DFT results

formula, symmetry, system, method, result
LaNiGe3, I4mm, (100) surface, "BEEF-vdW, on RPBE's structures", adsorption energy ΔE_H calculated with the BEEF-vdW functional 0.15 eV; CH3 adsorption energy (BEEF-vdW) 0.73 eV; difference in adsorption energies (H minus CH3) at the BEEF-vdW level -0.58 eV
Ni3IrAs4Se4(100) slab, "P1, #1", slab: large, "BEEF-vdW, on RPBE's structures", adsorption energy ΔE_H calculated with the BEEF-vdW functional -0.02 eV; adsorption energy ΔE_S calculated with the BEEF-vdW functional 0.18 eV; hydrogen adsorption energy minus sulfur adsorption energy with the BEEF-vdW functional -0.20 eV
ScTa2C3, Immm, "(103) surface, slab: large", "BEEF-vdW, on RPBE's structures", adsorption energy ΔE_H calculated with the BEEF-vdW functional -0.15 eV
MgPd2Ga(0001) slab, "P63/mmc, #194", -, "BEEF-vdW, on RPBE's structures", adsorption energy ΔE_H calculated with the BEEF-vdW functional -0.25 eV; CO adsorption energy (BEEF-vdW) -0.68 eV; difference in adsorption energies (H minus CO) at the BEEF-vdW level 0.42 eV